1. MnGe(001) surface (P213), thickness t = 9.4 Å: PBEsol work function Φ 4.42 eV